{"compound": "ZnInGaO4", "space_group": "R3m", "system": "Sb on Ga's site, ordered model, neutral", "method": "HSE06 (partly with r2SCAN force constants) + T-matrix", "remark": "not checked against measurements; the real, disordered material conducts heat much less well", "resonant phonon-scattering frequency [THz]": 1.5}
{"compound": "a-SiO2 (4.1 OH/nm²)", "system": "reaction O-H* + Si2H6 → O-SiH2(SiH3)* + H2, 1.45 nm² slab cell, gas phase at 10 Pa", "method": "transition-state theory on ωB97M-V//r2SCAN+rVV10", "remark": "r2SCAN+rVV10 missed its lab check on sticking probabilities; one patch of a glass that a learned potential made; the slab has a lower form", "Arrhenius activation energy of the reaction from the adsorbed state (250 °C) [eV]": 1.66, "log10 of the rate constant of the reaction from the adsorbed state in s⁻¹ (250 °C)": -5.3, "log10 of the reverse rate constant in s⁻¹ (250 °C)": -13.3, "log10 of the reaction probability per collision (250 °C)": -16.3}